| formula | system | functional | remark | result |
|---|---|---|---|---|
| amorphous SiO2 surface with 4.1 OH groups per nm² | band of the Hf-N stretch of N bonded to two C and Hf (mixed with the rock of CH3 bonded to C; 2 modes per cell) at the reacting site after the step O-H* + O-Hf(NEtMe)3* → (O)2Hf(NEtMe)2* + HNEtMe (earlier: Hf(NEtMe)4 binds at O-H and loses NEtMe as HNEtMe), cell covering 1.5 square nanometres | r2SCAN+rVV10 | such values missed their lab check in r2SCAN+rVV10; one small patch, and a learned potential made the glass; the product may have lower forms | harmonic band position averaged over modes with intensities as weights 583 cm^-1; ν̃_harm with H replaced by ²H 508 cm^-1 |
| hydroxylated (-111)-oriented monoclinic HfO2 surface with 2.3 × 10¹⁴ terminal and 2.3 × 10¹⁴ bridging OH per cm² | band of the Hf-O stretch of OH bonded to Hf and Zn (mixed with the skeletal bend at Zn bonded to C and two O; one mode per cell) at the reacting site after the step O-H* + ZnEt2 → O-ZnEt* + C2H6, cell covering 1.3 square nanometres | rev-vdW-DF2 | such values missed their lab check in r2SCAN+rVV10; the product may have lower forms | harm. freq. 460 cm^-1 |